Computed values

According to r2SCAN+rVV10, the reaction Hf(NEtMe)4 → C12H31HfN4* + H* (by C-H scission; Hf(NEtMe)4 = tetrakis(ethylmethylamido)hafnium) at a full inhibitor layer of acetylacetone (enol) (bound by Hacac → C5H7O2* + ½ H2; 2.5 per nm²) on bare Ru(0001) surface (supercell area of 1.57 nm²) (remark: an unconfirmed saddle; the inhibitors move aside, over an unknown barrier) has a Bader partial charge on the reacting Ru atom in the transition-state structure of 0.02 e, a Bader partial charge on the reacting C atom in the transition-state structure of 0.64 e and a Bader partial charge on the reacting H atom in the transition-state structure of -0.21 e.
At the r2SCAN+rVV10 level, the reaction Ru(tmm)(CO)3 → Ru(tmm)(CO)2* + CO* (Ru(tmm)(CO)3 = tricarbonyl(trimethylenemethane)ruthenium) at a full inhibitor layer of butylamine (bound by BuNH2 → C4H10N* + ½ H2; 6.1 per nm²), less one molecule per cell, on bare Cu(111) surface (supercell area of 1.48 nm²) (remark: an unconfirmed saddle) shows a Bader partial charge on the reacting Ru atom in the transition-state structure of 0.71 e and a Bader partial charge on the reacting C atom in the transition-state structure of 0.63 e.